transition-state theory on rev-vdW-DF2//r²SCAN+rVV10 predicts that the reaction O-H* + Si(nPr)Cl3 → O-Si(nPr)Cl2* + HCl (Si(nPr)Cl3 = trichloro(propyl)silane) on SiOCH, modeled as methylated amorphous SiO<sub>2</sub> with 2.8 Si-CH<sub>3</sub> and 1.4 OH per nm² (lateral cell area 1.45 nm², under 10 Pa of gas) (remark: not checked against measurements; one patch of a glass that a learned potential made; the slab may have a lower form) has an Arrhenius activation energy for desorption of the gaseous product at 250 °C of 0.19 eV and a base-10 logarithm of the product desorption rate constant in s⁻¹ at 250 °C of 12.8.